First-principles data

We ran r²SCAN on a (011)-oriented surface of MnP-type NiGe (remark: on (011), with the saddle 0.12 eV below the gas) and found that its DFT-r2SCAN reaction barrier for H<sub>2</sub>S dissociation starting from the free molecule and clean surface is 0.00 eV.
When Al<sub>3</sub>CuSr [I4mm] is calculated with r²SCAN, the shear modulus is 46 GPa and the elastic modulus (E) is 112 GPa.